Crystal; Symmetry; Theory; Remark; Result
NiNbAs; No. 189; LDA; without LO-TO splitting; top zone-centre optical mode 302 1/cm
Zn3CuPt4; No. 139; SevenNet-l3i5 (machine-learned potential); -; mean atomic volume 14.5 Å3/atom